First-principles data

DD-RSH-CAM predicts that interstitial N in 2H-MoSe2 [P63/mmc] has a distance from the N atom to its nearest neighbour, Se (charge +1) of 1.82 Å, a distance from the N atom to its nearest neighbour, Se (charge 0) of 1.85 Å and a distance from the N atom to its nearest neighbour, Se (charge -1) of 1.85 Å. LC-ωPBE-D3(BJ)/SMD//B3LYP-D4 gives the aqueous cleavage of the Si-O bond of Si(CH3)3-OSi(OH)3 (a cluster model of a silylated oxide or low-k film) by HF with H3O⁺ (3 extra explicit H2O, [preassociated etchant] = 1 M, direct route, no adduct) (remark: this method missed its lab check) a Gibbs energy barrier at 25 °C (largest rise from the reactants or any minimum reached first) of 97.5 kJ/mol and a log10 of the Eyring rate per bond in s⁻¹ (25 °C, 1 mol/L of preassociated etchant) of -4.3. detailed balance with unit sticking on r2SCAN+rVV10//rev-vdW-DF2 predicts that chd adsorbed on Al-terminated γ-TiAl(110) (chd: 1,3-cyclohexadiene) (remark: the same calculation in rev-vdW-DF2 missed its lab check on binding energies; the slab's lower magnetic state isn't used) has a log10 of the desorption rate constant in s⁻¹ (200 °C) of 9.4, a log10 of the desorption rate constant in s⁻¹ (300 °C) of 10.5 and a log10 of the desorption rate constant in s⁻¹ (400 °C) of 11.2. r2SCAN+rVV10 predicts that the etch step *AlH + *H → AlH2(g) (the Al is an adatom, and takes H from the terrace) on Al(111) with 8.2×10¹⁴ H/cm² on its terrace (simulation cell with a 1.10 nm² cross-section parallel to the surface) (remark: not checked against measurements; the open-shell product is less sure) has a reaction energy (to the separated products) of 1.72 eV, a desorption energy of the gaseous product of 2.07 eV and a desorption energy of the gaseous product (from its lowest adsorbed form found) of 2.25 eV. rev-vdW-DF2 predicts that the reaction Rh(acac)(cod)* + O* → Rh(cyclo[CH2CH2CHCHCH2CHCHCH])(acac)* + OH* on Rh(211) (acac: acetylacetonate, cod: 1,5-cyclooctadiene) (remark: this method puts whole depositions too far uphill) has a reaction energy (each species adsorbed separately) of -1.45 eV. r2SCAN+rVV10 gives the band of the umbrella of SiH3 bonded to Ge (one mode per cell) at the reacting site after the step SiH4(g) → SiH3* + H* (at neighbouring atoms of two dimers in one row (bare Si and bare Ge)) on silicon (001) (clean, 2x1 reconstruction) (cell covering 2.4 square nanometres) (remark: not checked against measurements; this method's intensities are noisy on Si and Ge, and weak ones by twofold or more; the product may have lower forms) an infrared intensity (per cell, field normal to the surface) of 140 km/mol. HSE06 ΔSCF on r2SCAN geometries gives H in an interstitial position adjacent to an O-on-S substitution in molybdenite (molybdenum(IV) sulfide) [P6_3/mmc, no. 194] (2H polytype, at the measured lattice, charge +1, atom: S with 3 Mo at 2.39 to 2.41 Å, 4.2 Å from the defect) (remark: such values missed their lab check, which had only other elements) a core-level S 2p binding-energy shift (relative to the perfect crystal) of 0.44 eV. RPBE//r2SCAN+rVV10 gives the reaction MgBr* + F* + HBr(g) → MgBr2* + HF(g) at a top Mg atom (originally bonded to 5 F) on (110) facet of MgF2 (simulation cell with a 1.58 nm² cross-section parallel to the surface) (remark: not checked against measurements; a state may be metastable) a reaction energy of the ligand's uptake of 0.63 eV. HSE06 on r2SCAN geometries predicts that an O atom (bonded to 3 In; 3.14 Å from the defect) at interstitial H (charge -1; as a hydroxyl; nearest metals Zn at 2.5 Å, In at 2.6 Å, In at 2.6 Å, In at 3.0 Å and In at 3.3 Å) in amorphous In-Ga-Zn-O (In:Ga:Zn = 10:1:1) (remark: such values missed their lab check; a learned potential made the glass; it may ionize in a larger cell; metals trap two of the electrons, and in HSE06 such forms are almost never as stable as charge +1) has a quadrupole coupling C_Q of ¹⁷O of 3.65 MHz. rev-vdW-DF2 gives AlCl on Al/Co-terminated CoAl(110) (remark: this method missed its lab check) an adsorption energy (negative if bound) of -2.99 eV and a formation energy (against Al(s), HCl(g) and H2(g)) of -2.61 eV. r2SCAN+rVV10 gives the removal of one surface atom as TiF4(g) on rearranged form of fluorinated rutile TiO2(110), with terminal F and bridging F, after replacing 1.7 O per nm² by 2 F each (simulation cell with a 1.15 nm² cross-section parallel to the surface) (remark: not checked against measurements; a rebuilt layer, which a real surface needn't reach; an upper bound; sensitive to the slab's thickness) a removal energy (at the easiest site found, with any ligands taken from the surface) of 2.72 eV. ωB97M-V//ωB97X-D3(BJ) gives the gas-phase dissociative electron attachment e⁻ + TeHPh → TeH⁻ + Ph (remark: not checked against measurements) a thermochemical threshold energy at 0 K of 0.68 eV.